Simulation summary

r²SCAN+rVV10 run on orthorhombic Ho₄SiTe₃ [Cmmm] finished: formation energy per atom = -1.46 eV/atom
r²SCAN run on monoclinic Al₁₈Ni₉Mn₈Sb [C2/m] finished: elastic shear modulus = 67 GPa, Young's modulus (Y) = 169 GPa
BEEF-vdW, on RPBE's structures run on tetragonal Fe₄NbTi₅ [P4/mmm], (001) facet finished: H adsorption energy (BEEF-vdW) = -0.74 eV, BEEF-vdW adsorption energy of OH = -2.07 eV, BEEF-vdW adsorption energy of H relative to that of OH = 1.33 eV
HSE run on monoclinic Ir₂Ti₆CaSr₇O₂₄ [P2] finished: maximum local magnetic moment = 0.46 μB, magnetization = 0.00 T, lowest energy among non-FM spin configurations, referenced to FM = -21 meV per magnetic atom
r²SCAN run on triclinic Al₆PtLu₁₇O₃₆ [P1] finished: density = 8.79 g/cm³, energy relative to competing phases = 72 meV atom⁻¹, cohesive energy (E_coh) = 6.92 eV/atom
r²SCAN run on rhombohedral Co₁₅Mn₂Y₂ [R3̄m], (123̄2) facet finished: specific surface energy = 2.20 J m⁻²
r²SCAN run on orthorhombic Rh₂CaSi [Pnma], (011) facet finished: specific surface energy = 1.27 J m⁻²
r²SCAN+rVV10 run on tetragonal In₄BiTe₃ [I4/mmm] finished: formation energy per atom = -0.31 eV/atom